Simulation summary

| formula | symmetry | case | functional | remark | result |
|---|---|---|---|---|---|
| bare Si(001)-2×1 surface | - | reaction Ge2H6(g) → Ge2H5* + H* (dissociative adsorption) at the two atoms of one dimer (bare Ge and bare Ge), lateral cell area of 2.36 nm² | transition-state theory on r2SCAN+rVV10 | this method missed its lab check on barriers; a barrierless path may exist | log10 of the rate coefficient in s⁻¹ for crossing the barrier out of the adsorbed state at 400 °C 7.6; log10 of the rate coefficient in s⁻¹ for crossing the barrier out of the adsorbed state at 600 °C 8.6 |
| TaN | No. 187 | Zn in solid solution, chemical potentials bounded by the elemental phases or spontaneous vacancy formation, competing compounds not considered | RPBE on r2SCAN geometries | not checked against measurements | activation energy for interstitial diffusion at equilibrium under Ta-rich conditions, referenced to the most stable site 8.16 eV; activation energy for interstitial diffusion at equilibrium under N-rich conditions, referenced to the most stable site 10.05 eV |
| single Co impurity atom in a bond-switched amorphous SiO2 network at ordinary density | - | charge state 0, averaged over the lowest-energy site in each cell | PBEsol on r2SCAN geometries | not checked against measurements; the glass is a bond-switching model | heat of solution relative to bulk Co 3.74 eV; formation energy with μ_Co set to the energy of an isolated Co atom -2.08 eV |
| Si–B scission in SiF3–BH3⁻ by OH⁻ in aqueous solution (cluster model for boron-doped Si) | - | 3 additional explicit H₂O, etchant at 1 mol L⁻¹, associative reaction path | PBE0-D3(BJ)/SMD//B3LYP-D4 | this method missed its lab check; the change with temperature is unreliable; continuum solvation is poor at so high a charge | log₁₀(k_TST/s⁻¹) per bond (80 °C, [etchant] = 1 M) -5.6 |
| (0001)-oriented α-Al2O3 with a hydroxylated surface (15.3 bridging OH sites/nm²) | - | band of the O-H stretch of weakly hydrogen-bonded OH bonded to two Al (mixed with the O-H stretch of hydrogen-bonded OH bonded to two Al; one mode per cell) at the reacting site after the step O-H* + SiH2Cl2 → O-SiH2Cl* + HCl, A_cell = 1.4 nm² | rev-vdW-DF2 | the product may have lower forms | average length of the bonds undergoing the stretching vibration 0.972 Å |
| ferroelectric Pca2_1 Hf0.5Zr0.5O2(001) film sandwiched between Ti-terminated TiN(111) electrodes under short-circuit conditions | - | 8 cation planes thick, ordered alloy, rock-salt TiN strained to fit the film, abrupt single-domain model, polarization counted from cubic fluorite, with 1/2 O added for each outermost cation at its top interface, at the top electrode | PBEsol on r2SCAN+rVV10 geometries | the same calculation in r2SCAN+rVV10 missed its lab check; electrons in the film probably pin an interface's barrier; includes any change in the interface's bonding | change in electron barrier height on polarisation reversal (pointing away from the electrode minus towards it) 0.22 eV |
| otherwise clean Si(001)-(2×1) surface | - | reaction SnH3* → SnH2* + H* (decomposition of an adsorbed fragment; the group's H moves to a surface Si atom that is three or more bonds from its site, and its Sn atom bonds to a surface Si atom that is two bonds from its site) at the two atoms of one dimer (Si-SnH3 and Si-H), lateral cell area of 2.36 nm² | rev-vdW-DF2//r2SCAN+rVV10 | not checked against measurements | reaction energy into the product at the optimal site identified -1.27 eV |
| BiSbTe3 | No. 10 | Bi-site Pd, ordered phase of the alloy | DFT-HSE06 | a further charge may be stable; this method missed its lab check | highest stable charge state 0.00 e |
| bare (110) face of GaAs with −1.5% strain parallel to the surface | - | reaction AsH3(g) → AsH2* + H* (dissociative adsorption; AsH2 goes to the Ga atom and H to the As atom) at two bonded surface atoms (bare Ga and bare As), lateral cell area of 1.31 nm² | r2SCAN+rVV10 | - | interatomic distance of the newly created As-Ga bond in the reaction product 2.43 Å; interatomic distance of the newly created H-As bond in the reaction product 1.55 Å |
| amorphous GeSe2 | - | reaction Ge-Se + HBr → Ge-Br + H-Se of one molecule with one Ge-Se bond, at one 2.51 Å bond picked as typical, with the attacked Ge bonded to 3 Se and 1 Ge, and the leaving Se to 3 Ge at angles of 105° and 111° to the bond | r2SCAN+rVV10 | this method missed its lab check on reaction energies; a learned potential made the glass | net reaction energy E_rxn (reference: molecule in vacuum and empty glass matrix, negative values favorable) 0.05 eV |
| rhombohedral BaTiO3 | - | Ba-site Mn | DFT-HSE06 | - | r_min(Mn–O), charge state q = -1 2.13 Å; off-centre displacement of the Mn atom at charge -1 0.93 Å |
| HfO2(-111) (monoclinic, fluorinated, F coverage 18.3 nm⁻²) | - | surface O atom (bonded to 3 Hf; 3.2 Å below the adsorbate-free surface's top heavy atom) beside intact adsorbed SiH(NMe2)3, adsorbate coverage of 0.76 per nm² | PBEsol ΔSCF on r2SCAN+rVV10 geometries | its lab check passed, but had no case like this; the surface is metastable, as it has a lower form; a bond of the surface opens | O 1s core-level binding energy (CLBE, from the surface's pre-adsorption vacuum level, aligned to one measured peak) 537.44 eV; O 1s binding energy shift relative to the substrate peak -0.39 eV |
| bare (10-10)-oriented GaN surface | - | ordered monolayer of the thiol C12H23F3S (R-SH → RS* + H*, R = 12,12,12-trifluorododecyl, H* on a surface anion), 4.06 molecules per square nanometre, with 2 in the computational cell | rev-vdW-DF2 | - | number of gauche torsions along the tails, Ng 0 per cell; average number of bonds to the surface 1.5 per molecule; average distance from the adsorbate's S to the surface Ga atoms it is bonded to 2.42 Å |
| Sr+Ge co-substituted GaN in the zinc blende structure (cation site fractions: Sr 25%, Ge 25%) | - | zero external stress, random alloy modelled by one Ga24Sr12Ge12N48 SQS | r2SCAN+rVV10 | - | volume per cation 26.61 Å3 |
| amorphous oxide with a metal composition of In:Ga:Zn = 2:1:1 | - | In atom (bonded to 5 O; 2.94 Å from the defect) at interstitial H (charge -1; as a hydroxyl; nearest metals Zn at 2.4 Å, Zn at 2.4 Å, Ga at 2.8 Å, In at 2.9 Å and Ga at 3.0 Å) | HSE06 on r2SCAN geometries | such values missed their lab check, which had only other elements; a learned potential made the glass; it may ionize in a larger cell; metals trap two of the electrons, and in HSE06 such forms are almost never as stable as charge +1 | C_Q(¹¹⁵In) -371 MHz |
| one adsorbed Mg atom at a B-type step (triangular, {111}-like step face) on Mg(0001) | - | - | transition-state theory on RPBE with r2SCAN+rVV10's prefactor | the same calculation in r2SCAN+rVV10 missed its lab check on barriers; the prefactor is assumed, and may be tenfold off; only a scale, as the barrier is under 3 kT | step-down rate per path via exchange with a step-edge atom at 25 °C 1.1e+12 s⁻¹; step-down rate per path via exchange with a step-edge atom at 100 °C 1.2e+12 s⁻¹; step-down rate per path via exchange with a step-edge atom at 250 °C 1.3e+12 s⁻¹; step-down rate per path via exchange with a step-edge atom at 400 °C 1.4e+12 s⁻¹ |
| TiN(100) (clean surface) | - | surface Ti atom (bonded to 5 N, and to N of the adsorbate; 0.1 Å below the adsorbate-free surface's top heavy atom) beside intact adsorbed HNEtMe, adsorbate coverage of 0.86 per nm² | r2SCAN ΔSCF on r2SCAN+rVV10 geometries | its lab check passed, but had no case like this | Ti 2p3/2 binding energy shift relative to the substrate peak 0.17 eV; Ti 2p3/2 BE shift from the substrate line (initial-state part only) 0.26 eV; final-state contribution to the Ti 2p3/2 core-level shift relative to the substrate peak -0.09 eV |
| amorphous oxide with a metal composition of In:Ga:Zn = 10:1:1 | - | O atom (bonded to 3 In and 1 Zn at 2.03 to 2.28 Å), melt-quench model no. 5, without defects | HSE06 on r2SCAN geometries | such values missed their lab check; a learned potential made the glass | ¹⁷O quadrupole coupling C_Q (eQV_zz/h) -3.19 MHz |
| gaseous Zn4(C5H9O)4(Et)4 (C5H9O has SMILES [O-]CC1CCC1) | - | from the crystal with space group I41/a, Z = 2 per primitive cell | rev-vdW-DF2 | - | permanent dipole moment 0.39 D; lowest harmonic wavenumber 22 cm^-1; ⟨Zn–C⟩ 1.962 Å; ⟨Zn–O⟩ 2.094 Å |
| adsorbed Cl atom on PtSi(011) (setting b < a < c) with Si termination and a precoverage of 3.8 CH2CHCH2 per nm² | - | lateral cell area: 1.58 nm² | rev-vdW-DF2 | - | d(Cl_ads–Si_surf), shortest 2.12 Å |
| non-crystalline In-Zn oxide of metal composition In:Zn = 2:1 | - | O atom (bonded to 4 In; 3.86 Å from the defect) at interstitial H (charge -1; as a hydroxyl; nearest metals Zn at 2.4 Å, In at 2.6 Å, In at 2.7 Å, Zn at 2.8 Å and In at 2.9 Å) | HSE06 on r2SCAN geometries | such values missed their lab check; a learned potential made the glass; it may ionize in a larger cell; metals trap two of the electrons, and in HSE06 such forms are almost never as stable as charge +1; includes a lasting rearrangement of the glass | ¹⁷O quadrupole coupling C_Q (eQV_zz/h) -3.11 MHz |
| 4H-SiC | - | C-site Ta, off-center Ta_C at the k site of the 4H polytype, +2 charge state with 1 unpaired electron, 1×10²⁰ defects cm⁻³, RTA at 300 K without free-carrier scattering | PBEsol (partly with r2SCAN force constants) + T-matrix and Boltzmann transport | the same calculation in r2SCAN missed its lab check on dopants that give free carriers; the defect's scattering is probably a little low; leaves out scattering by the defect's spin or reorientation; from a small supercell, whose images affect the defect strongly | phonon frequency at 50% cumulative lattice thermal conductivity 2.0 THz; MFP below which phonons contribute 50% of the lattice thermal conductivity 530 nm |
| isolated Mo adatom on Al(111) with 25% Ti in the top layer | - | - | r2SCAN+rVV10 | this method missed its lab check on metal adatoms; the added element's arrangement is assumed | energy change on adsorbing an isolated atom on the surface (negative if bound) -2.552 eV |
| gaseous SeCl(OiPr) | - | name: chloro(isopropoxo)selenium | G0W0@ωB97X-D3(BJ)//ωB97X-D3(BJ) | - | electron binding energy of occupied level 1, numbered downward from the highest with degenerate levels taken together 8.9 eV; electron binding energy of occupied level 2, numbered downward from the highest with degenerate levels taken together 11.0 eV; electron binding energy of occupied level 3, numbered downward from the highest with degenerate levels taken together 11.6 eV; electron binding energy of occupied level 4, numbered downward from the highest with degenerate levels taken together 12.3 eV; electron binding energy of occupied level 5, numbered downward from the highest with degenerate levels taken together 12.4 eV; electron binding energy of occupied level 6, numbered downward from the highest with degenerate levels taken together 13.1 eV |